Computed values

Task: estimate the r²SCAN+rVV10 result for a metal-ferroelectric-metal stack of (001)-oriented Pca2_1 Hf0.5Zr0.5O2 and Si-terminated CoSi2(001) at zero bias (8 cation planes thick, ordered alloy, fluorite-type CoSi2 strained to fit the film, abrupt single-domain model, polarization counted from cubic fluorite, with 1/2 O removed and 1/2 N added for each outermost cation at its top interface, polarized toward the top interface, at the interface that the polarization points toward) (remark: not checked against measurements; the electrode is strained by up to 5.1%).
Answer: interfacial O–Si contact density (O in the film, Si in the electrode) 3.8 per nm², length of the shortest contact between oxygen in the film and silicon in the electrode 1.71 Å, average O(film)–Si(electrode) bond length 1.71 Å, interfacial N–Si contact density (N in the film, Si in the electrode) 3.8 per nm², length of the shortest contact between nitrogen in the film and silicon in the electrode 1.74 Å and average N(film)–Si(electrode) bond length 1.74 Å